formula & symmetry & system & method & remark & result \\
\hline
bismuth selenide (Bi$_{2}$Se) & P-3m1, #164 & +1% (10-10) biaxial strain & GFN1-xTB (tight binding) & doubtful: the cells may differ in a second way, such as a distortion that only some of them made, so their differences needn't come from the stated change & atomic volume 29.2 Å^3/atom \\
magnesium zinc telluride (MgZn$_{2}$Te$_{3}$) & P3m1, #156 & - & MACE-MPA-0 (machine-learned potential) & - & polycrystalline shear modulus in the Voigt-Reuss-Hill approximation 17.09 GPa; VRH-averaged elastic modulus E 45.17 GPa; elastic constant C$_{11}$ 69.12 GPa; elastic constant C$_{12}$ 30.08 GPa; elastic constant C$_{13}$ 25.72 GPa; elastic constant C$_{33}$ 77.97 GPa \\
strontium cobalt iridium oxide (SrCo$_{3}$Ir$_{4}$O$_{12}$) & Im-3, #204 & - & PBE+U & - & magnetic moment 0.26 μB per atom \\
CaSrSn2O6 & P4/mmm & - & DFT-LDA & - & calculated smallest direct gap 2.391 eV \\